compound	space group	case	theory	density of states within about 0.2 eV of the Fermi energy [states/eV per atom]
TaTi2C3	Immm	(010) surface, 4.4 Å film	DFT (PBE)	0.387